| Crystal | Space group | System | Method | Remark | Conduction-band effective mass [m_0] |
|---|---|---|---|---|---|
| ordered Cs0.5K0.5PbBr3 | #38 | - | r2SCAN+D3(BJ) | - | 0.61 |
| YGa3Cu4O8 | C2/m | - | PBEsol | - | 0.48 |
| HfZrN2O | #107 | - | PBEsol | doubtful | 0.32 |
| C2N2H5Cl | #36 | 2D form, 3-layer slab | HISS | - | 2.74 |
| ordered MoSSe0.5Te0.5 | #6 | 2D form, layer number N = 1 | r2SCAN+D3(BJ) | - | 0.55 |
| BaInAgSSe2 | #63 | - | r2SCAN | - | 0.14 |
| RbYIn2I6 | #146 | - | PBEsol | doubtful | 1.77 |
| ordered NaSe0.5S0.5 | #186 | - | r2SCAN | - | 0.42 |